DFT results

When H_i near the a-HfO$_2$/a-InGa$_3$Zn$_2$O$_8$ interface (z = 3.3 Å into a-InGa$_3$Zn$_2$O$_8$ (z = 0 at interface 2), nearest bonded atoms 1 O at q = +1 and 1 O at q = -1) is calculated with HISS (remark: one site in one model; a metastable level in HSE06; the glass itself may hold the carrier; includes a wider rearrangement of the stack; the H stays a proton, with its electrons on the stack's own atoms; not converged with the cell's size; a charge may be bound only by the small cell; the same calculation in HSE06 missed its lab check), the trap energy E$_T$ − E$_V$ for the 0/-1 transition, with respect to the a-InGa$_3$Zn$_2$O$_8$ valence band is 3.65 eV. We ran TASK on an O vacancy near the interface of amorphous Al2O3 on amorphous InGa3Zn2O8 (2.8 Å into the amorphous InGa3Zn2O8 from interface 2, at a site bonded to 3 Ga + 1 Zn) (remark: one site in one model; one charge is only metastable; the glass itself may hold the carrier; a lower structure may be missing; the same calculation in HSE06 missed its lab check) and found that its trap energy E$_T$ − E$_V$ for the +2/+1 transition, with respect to the a-InGa$_3$Zn$_2$O$_8$ valence band is 2.86 eV.